Simulation summary

Q: What does HSE06 give for a film with its surfaces parallel to the (100) planes of Y2MgS3 (about 8 Å thick ({110} on the underlying cubic axes))?
A: The E_vac − EF is 2.88 eV.

Q: What does PBEsol give for the (110) surface of Sc2PdCu2 (I4/mmm) (11.6 Å film)?
A: The E_vac − EF is 3.82 eV.

Task: estimate the PBEsol result for the (11-20) surface of HfAgZn (P-6m2) (11.3 Å film).
Answer: E_vac − EF 4.59 eV

Task: estimate the rMS-RPBEl result for the Al3Zn2 (10-10) surface (P-3m1) (9.7 Å film).
Answer: E_vac − EF 4.00 eV